Computed values

When a defect pair of gallium substituting for aluminum and carbon substituting for aluminum in alpha-Al$_{2}$O$_{3}$ (charge +3, spin 1, about C1 symmetry, nucleus: Al with 6 O at 1.83 to 2.00 Å, 3.26 Å from the atom with the most spin) is calculated with PBEsol on HSE06 geometries (remark: the isotropic part lacks core polarization), the isotropic ²⁷Al HFCC is -11.0 MHz and the ²⁷Al dipolar hyperfine coupling b (A$_{∥}$ = a$_{iso}$ + 2b) is 0.43 MHz.
When a defect pair of a nitrogen vacancy and gallium substituting for aluminum in wurtzite AlN [No. 186] (charge -2, spin 1/2, about Cs symmetry, nucleus: Al with 3 N at 1.99 to 2.01 Å, with the most spin) is calculated with DD-PBE0 on HSE06 geometries (remark: the isotropic part lacks core polarization), the isotropic ²⁷Al HFCC is 67.3 MHz and the ²⁷Al dipolar hyperfine coupling b (A$_{∥}$ = a$_{iso}$ + 2b) is 12.6 MHz.
When Al on Hf's site next to interstitial Cu in monoclinic HfO2 [P21/c] (charge +1, spin 1/2, about C1 symmetry, nucleus: Al with 5 O at 1.79 to 2.13 Å and 1 Cu at 2.49 Å, part of the defect, 2.49 Å from the atom with the most spin) is calculated with DD-PBE0 on HSE06 geometries (remark: the isotropic part lacks core polarization), the isotropic ²⁷Al HFCC is -5.72 MHz and the ²⁷Al dipolar hyperfine coupling b (A$_{∥}$ = a$_{iso}$ + 2b) is 0.74 MHz.
We ran DD-PBE0 on HSE06 geometries on a defect pair of substitutional nitrogen and substitutional aluminum in cubic diamond (C) (charge +1, spin 1/2, about Cs symmetry, nucleus: Al with 1 N at 1.76 Å and 3 C at 1.76 to 1.80 Å, part of the defect, 1.79 Å from the atom with the most spin) (remark: probably depends on the cell's size; the isotropic part lacks core polarization) and found that its isotropic ²⁷Al HFCC is -34.0 MHz and its ²⁷Al dipolar hyperfine coupling b (A$_{∥}$ = a$_{iso}$ + 2b) is 20.1 MHz.
We ran DD-PBE0 on HSE06 geometries on Al on Si's site next to N on O's site in HfSiO4 [I41/amd] (charge +1, spin 1/2, about C1 symmetry, nucleus: Al with 3 O at 1.69 to 1.71 Å and 1 N at 1.94 Å, part of the defect, 1.94 Å from the atom with the most spin) (remark: this charge is never the stable one; the isotropic part lacks core polarization) and found that its isotropic ²⁷Al HFCC is -20.2 MHz and its ²⁷Al dipolar hyperfine coupling b (A$_{∥}$ = a$_{iso}$ + 2b) is 0.56 MHz.
When Al on Ti's site next to interstitial H in rutile TiO2 [P42/mnm] (charge +1, spin 1/2, about C1 symmetry, nucleus: Al with 6 O at 1.87 to 1.96 Å, part of the defect, 1.94 Å from the atom with the most spin) is calculated with PBEsol on HSE06 geometries (remark: the isotropic part lacks core polarization), the isotropic ²⁷Al HFCC is -15.9 MHz and the ²⁷Al dipolar hyperfine coupling b (A$_{∥}$ = a$_{iso}$ + 2b) is 0.66 MHz.
When a defect pair of tungsten substituting for hafnium and aluminum substituting for zirconium in ZrHfO$_{4}$ [No. 7] (polar orthorhombic phase, Hf and Zr in alternate (001) planes, charge -3, spin 1, about C1 symmetry, nucleus: Al with 6 O at 1.83 to 2.09 Å, part of the defect, 3.66 Å from the atom with the most spin) is calculated with r²SCAN on HSE06 geometries (remark: the isotropic part lacks core polarization), the isotropic ²⁷Al HFCC is 14.7 MHz and the ²⁷Al dipolar hyperfine coupling b (A$_{∥}$ = a$_{iso}$ + 2b) is 0.89 MHz.
We ran DD-PBE0 on HSE06 geometries on a defect pair of strontium substituting for lanthanum and aluminum substituting for lanthanum in hexagonal La$_{2}$O$_{3}$ (charge 0, spin 1/2, about C1 symmetry, nucleus: Al with 4 O at 1.79 to 1.81 Å, part of the defect, 3.36 Å from the atom with the most spin) (remark: a lower, rearranged state exists; the isotropic part lacks core polarization) and found that its isotropic ²⁷Al HFCC is -4.47 MHz and its ²⁷Al dipolar hyperfine coupling b (A$_{∥}$ = a$_{iso}$ + 2b) is 0.50 MHz.